## Mg-Pd-Ga compound Mg$_{6}$Pd$_{3}$Ga (space group Cmc2$_{1}$)
r2SCAN results
nearest neighbours (Mg–Pd): 2.64 Å
nearest neighbours (Mg–Ga): 2.72 Å

## Ca-Mg-Rh compound CaMg$_{3}$Rh$_{4}$ (space group P4/mmm)
r2SCAN results
nearest neighbours (Mg–Rh): 2.69 Å
nearest neighbours (Ca–Rh): 2.80 Å

## Rb$_{8}$I$_{3}$BrCl$_{4}$ (space group R$\bar{3}$m)
r2SCAN+rVV10 results
nearest neighbours (Rb–Cl): 3.30 Å
nearest neighbours (Rb–Br): 3.50 Å
nearest neighbours (Rb–I): 3.57 Å

## EuMg$_{2}$As$_{2}$ (europium magnesium arsenide) (space group P$\bar{3}$m1)
r2SCAN results
nearest neighbours (Mg–As): 2.66 Å
nearest neighbours (Eu–As): 3.15 Å

## MnNpO$_{4}$ (manganese neptunium oxide) (space group Cmmm)
r2SCAN+U results
nearest neighbours (Np–O): 1.94 Å
nearest neighbours (Mn–O): 2.04 Å

## Nb$_{3}$TeI$_{6}$Br (space group P3m1)
r2SCAN+rVV10 results
nearest neighbours (Nb–Te): 2.70 Å
nearest neighbours (Nb–I): 2.75 Å
nearest neighbours (Nb–Br): 2.93 Å

## Ba2Pd4GeBi3 (space group P-4m2)
r2SCAN+rVV10 results
nearest neighbours (Pd–Bi): 2.69 Å
nearest neighbours (Pd–Ge): 2.69 Å
nearest neighbours (Ba–Ge): 3.60 Å

## La-Cu-Bi compound La$_{5}$Cu$_{2}$Bi (space group I4/mcm)
r2SCAN results
nearest neighbours (La–Cu): 3.09 Å
nearest neighbours (La–Bi): 3.37 Å

## BaInF5 (space group C2/c)
r2SCAN results
nearest neighbours (In–F): 2.02 Å
nearest neighbours (Ba–F): 2.54 Å

## Lu2Te5O13 (space group P-1)
r2SCAN+rVV10 results
nearest neighbours (Te–O): 1.87 Å
nearest neighbours (Lu–O): 2.15 Å

## BaSrPt$_{8}$B$_{2}$ (barium strontium platinum boride) (space group P6/mmm)
r2SCAN results
nearest neighbours (Pt–B): 2.21 Å
nearest neighbours (Pt–Pt): 2.78 Å
nearest neighbours (Ba–Pt): 3.18 Å
nearest neighbours (Sr–Pt): 3.24 Å

## CoGaAlS4 (space group P4122)
r2SCAN results
nearest neighbours (Ga–S): 2.30 Å
nearest neighbours (Al–S): 2.39 Å
nearest neighbours (Co–S): 2.43 Å